RuAl, (110) film, about 11 Å thick, with Ge for the outermost Al / r2SCAN+SOC / work function 4.67 eV
TaSnS4 [P2/m], two-dimensional structure, 3-layer / PBE+D3(BJ) / work function 5.54 eV